{"formula": "bare Ru(0001) surface", "case": "reaction HfCp(NMe2)3 → C11H22HfN3* + H* (by C-H scission; HfCp(NMe2)3 = (cyclopentadienyl)tris(dimethylamido)hafnium) at a full inhibitor layer of acetylacetone (enol) (bound by Hacac → C5H7O2* + ½ H2; 2.5 per nm²), less one molecule per cell,, lateral cell area: 1.57 nm²", "xc": "r2SCAN+rVV10", "atoms-in-molecules (AIM) charge of the reacting Ru atom at the transition state [e]": 0.05, "atoms-in-molecules (AIM) charge of the reacting C atom at the transition state [e]": 0.35, "atoms-in-molecules (AIM) charge of the reacting H atom at the transition state [e]": -0.14}